DFT results

a Si dangling bond (backed by two O and one Si) near the interface of SiO2 on Si(001) (model 2), 0.9 Å into the amorphous SiO2 from interface 1, total charge 0, reaction: Si-H + H2O → Si-OH + H2 / RPBE (remark: one path at one site in one model; the products have a lower arrangement; not checked against measurements) / ΔE of the final state (reference: passivated site alone at q = 0 and free H2O) 0.48 eV
germanium dangling bond back-bonded to three oxygen atoms near the interface of GeO2 with Ge(001), 3.7 Å into the amorphous GeO2 from interface 2, total charge 0, reaction: Ge-H + H2O → Ge-OH + H2 / HISS (remark: one path at one site in one model; the products have a lower arrangement; not checked against measurements) / ΔE of the final state (reference: passivated site alone at q = 0 and free H2O) 0.23 eV
Si DB with Si_2O backbonding near the interface of HfO2/SiO2/Si(001), 0.6 Å into the Si from interface 1, the upper (001) face of Si against SiO2, total charge 0, reaction: Si-H + H2O → Si-OH + H2 / HSE (remark: one path at one site in one model; the products have a lower arrangement; not checked against measurements) / ΔE of the final state (reference: passivated site alone at q = 0 and free H2O) 0.39 eV